DFT results

## Ca5Pt2 in No. 15
r²SCAN results
shortest distance between two atoms: 2.871 Å

## Pd2Te2SeS in No. 4
PBEsol results
shortest distance between two atoms: 2.307 Å

## Ti2Mo3 in No. 12
r²SCAN results
shortest distance between two atoms: 2.664 Å

## Zr6B2CS3 in No. 12
r²SCAN results
shortest distance between two atoms: 2.361 Å

## Pd5Te in No. 12
r²SCAN results
shortest distance between two atoms: 2.585 Å

## Pb3SnSe2Te2 in No. 8
HSE06 results
shortest distance between two atoms: 2.945 Å

## In3GaAs2Sb2 in C2/m
PBEsol results
shortest distance between two atoms: 2.728 Å

## AuNi3Sn3 in No. 8
r²SCAN results
shortest distance between two atoms: 2.534 Å

## Zr3CoBi in P21/m
r²SCAN results
shortest distance between two atoms: 2.355 Å

## CrP2 in No. 12
r²SCAN results
shortest distance between two atoms: 2.183 Å

## HfPd3 in R-3m, (0001) surface, 18.3 Å film
r²SCAN results
remark: doubtful
shortest distance between two atoms: 2.703 Å

## Pb4SnS2Se3 in No. 8
r²SCAN results
shortest distance between two atoms: 2.944 Å